DFT results

crystal, space group, system, method, remark, result
4H-SiC, P63mc, "Zn on Si's site, 4H polytype, charge +1, spin 3/2, on the hexagonal site of Si, about C3v symmetry, nucleus: Zn with 4 C at 2.06 to 2.08 Å, part of the defect, 2.06 Å from the atom with the most spin", r2SCAN on HSE06 geometries, -, quadrupole coupling eQVzz/h of ⁶⁷Zn 0.55 MHz; net spin on the atom (in its Voronoi cell) 0.211 electrons
wurtzite ZnO, P63mc, "Cu on Zn's site next to a vacancy of Zn, charge -2, spin 1/2, about Cs symmetry, nucleus: Zn with 4 O at 1.95 to 1.98 Å, 3.23 Å from the atom with the most spin, mean of 2 alike", r2SCAN on HSE06 geometries, -, quadrupole coupling eQVzz/h of ⁶⁷Zn 4.07 MHz; net spin on the atom (in its Voronoi cell) 0.000 electrons
IGZO (InGaZnO4), "P2/m, #10", "substitutional Co on the Ga site, Ga and Zn ordered in rows, charge 0, spin 2, about Cs symmetry, nucleus: Zn with 4 O at 1.98 to 2.01 Å, 3.34 Å from the atom with the most spin, mean of 2 alike", r2SCAN on HSE06 geometries, -, quadrupole coupling eQVzz/h of ⁶⁷Zn -5.92 MHz; net spin on the atom (in its Voronoi cell) 0.010 electrons
diamond cubic silicon, -, "Zn on a lattice site neighboring Ga on a lattice site, charge 0, spin 1/2, about Cs symmetry, nucleus: Zn with 3 Si at 2.32 to 2.40 Å, part of the defect, 2.39 Å from the atom with the most spin", HSE, probably depends on the cell's size, quadrupole coupling eQVzz/h of ⁶⁷Zn 57.1 MHz; field-gradient asymmetry η 0.64; net spin on the atom (in its Voronoi cell) 0.098 electrons; net s spin on the atom (in its PAW sphere) -0.003 electrons; net p spin on the atom (in its PAW sphere) 0.052 electrons; net d spin on the atom (in its PAW sphere) 0.007 electrons
beta-silicon nitride, "P63/m, #176", "substitutional Zn on the Si site, charge -1, spin 1/2, about Cs symmetry, nucleus: Zn with 4 N at 1.91 to 1.99 Å, part of the defect, 1.99 Å from the atom with the most spin", PBEsol on HSE06 geometries, -, quadrupole coupling eQVzz/h of ⁶⁷Zn 12.4 MHz; net spin on the atom (in its Voronoi cell) 0.018 electrons